DFT results

1. Hf1 O5 W1 [No. 31], uniaxial [001] strain of -1.5%: HSE06@PBE theoretical smallest direct gap 2.502 eV
2. K1 O6 Ta1 Ti2 [No. 99]: HSEsol (remark: not the ground state) magnetic moment per atom 0.20 Bohr magnetons per atom